## Co3Ni in Pm-3m, cubic
HISS results
remark: doubtful: the cell isn't fully relaxed
lowest optical phonon frequency at Γ (imaginary shown as negative): 221.5 cm^-1

## TiCoSi in P4/nmm, tetragonal
LDA results
theoretical electronic band gap: 0.00 eV

## KAuH2 in Immm, orthorhombic
HSE06 results
volume: 19.3 Å3/atom

## Ga3AlPBi3 in Amm2
PET-OMat-S (machine-learned potential) results
remark: without LO-TO splitting
highest optical phonon frequency at Γ: 302 cm^-1